Simulation summary

Within r2SCAN50, a substitutional nitrogen impurity at the oxygen site (NO) in orthorhombic La2OS2 in Ibam, orthorhombic (1 of 6 replaced) is found to have a calculated gap between filled and empty levels of 4.158 eV, a net spin moment of the cell of 1 μB and a largest spin moment on one atom of 0.773 μB.